- TaRh₂Al (space group I4/mmm, tetragonal), Al_Rh⁰ center, pure-element reservoirs, 32-atom supercell: WC (remark: doubtful: it includes the strain energy of another functional's geometry) formation energy 1.75 eV
- SrAg3Ga (space group I4mm), (100) surface, 7.0 Å film: MS-B86bl work function 3.58 eV
- ZrTiSi₄(010) (space group P1̄, triclinic), 15.1 Å thick: HSE work function 3.78 eV
- PuCu2Si2 (space group I4/mmm), (100) surface, 7.9 Å film: PET-OMat-S (machine-learned potential) (remark: not the ground state) surface energy 1.53 J/m²
- FrLuSe₂ (space group R3̄m, rhombohedral): GGA-PBEsol formation energy -1.63 eV per atom
- Hf₄FeSi(101) (space group P4/mcc, tetragonal), 6.1 Å thick: PET-OMat-S (machine-learned potential) surface energy 1.81 J/m²
- Sr₆AlGaO₂ (space group Fm3̄m, cubic): OFR2 volume 26.7 Å³ per atom
- SnGeO₄(100) (space group I4₁md, tetragonal), 9.8 Å thick: r2SCAN+D3(BJ) (remark: doubtful: the cell isn't fully relaxed) surface energy 1.39 J/m²
- cubic GaN, Cl_N center, 1 of 16 replaced: WC theoretical widest gap near the Fermi level 1.300 eV, theoretical gap between filled and empty levels 0.000 eV [experimental value: undoped GaN (cubic, F-43m): band gap = 3.3 eV]
- ZrFe₂OsB₂ (space group Cmmm, orthorhombic): MS-B86bl formation energy -0.41 eV per atom
- Zr2Ti2GeSi (space group P4mm), neutral Ar interstitial, 24-atom cell: MGGAC density of states within about 0.4 eV of the Fermi level 0.638 states/eV per atom
- Mn₂FeGe(110) (space group F4̄3m, cubic), 4.0 Å thick: r²SCAN (remark: doubtful) work function 4.05 eV
- LiHg₂AlSe₄ (space group I4̄, tetragonal), Zn_Hg center (site 1 of 2), 1 of 10 replaced: r²SCAN substitution energy -1.16 eV
- Ba₂Pd₃AuSn₄ (space group P4̄m2, tetragonal), V_Sn⁰ center (site 2 of 3), pure-element reservoirs, 30-atom supercell: optB88-vdW (remark: doubtful: it includes the strain energy of another functional's geometry) formation energy 1.68 eV
- D019 Fe₃Ga, Sc_Ga center, 1 of 6 replaced: GGA-PBEsol density of states within about 0.4 eV of the Fermi level 0.898 states/eV per atom, spin polarisation near the Fermi level -19.08 %, net spin moment of the cell 38.79 μB, largest spin moment on one atom 2.232 μB
- Ag₇Al(100) (space group I4/mmm, tetragonal), 4.0 Å thick: HSEsol (remark: doubtful: it includes the strain energy of another functional's geometry) surface energy 1.11 J/m²
- CePtSi(100) (space group I4₁md, tetragonal), 8.1 Å thick: MACE-MPA-0 (machine-learned potential) surface energy 1.24 J/m²
- ZrSnS₄ (space group C2/c, monoclinic), two-dimensional structure, 2-layer-thick film: PET-OMat-S+D3(BJ) (machine-learned potential) cleavage energy 0.37 J/m²
- Ti₂MoNi₉ (space group P4/mmm, tetragonal), Ni_Ti⁰ center, 48-site supercell: r²SCAN mean outward shift of the defect site's first shell of neighbours -0.015 Å, largest shift of a host atom 0.061 Å
- Zr4CN3 (space group P-1), P substituting for C, 1 in 4: HSE density of states within about 0.4 eV of the Fermi level 0.260 states/eV per atom
- MgLaNi₂Ga₂(112̄0) (space group P3̄m1, trigonal), 8.4 Å thick: vdW-DF-C09 density of states within about 0.2 eV of the Fermi level 0.766 states/eV per atom
- ZrTiCu₂Si₄ (space group P4mm, tetragonal), Cu_Zr⁰ center, 32-site supercell: GGA-PBEsol density of states within about 0.4 eV of the Fermi level 0.373 states/eV per atom
- Mg₂Ga (space group P6̄2m, hexagonal), Al_Mg center (next to 6 Ga and 6 Mg), 1 of 24 replaced: r2SCAN-L density of states within about 0.4 eV of the Fermi level 0.413 states/eV per atom
- MnZnTi₂O₆ (space group R3, rhombohedral), V_Zn⁰ center, 40-site supercell: BLYP net spin moment of the cell 18 μB, largest spin moment on one atom 4.250 μB